Simulation summary

Calculations on Tl3Sr2USe6 (C2/m) with hybrid DFT (HSE06) yield a theoretical direct gap E_g^dir of 1.85 eV.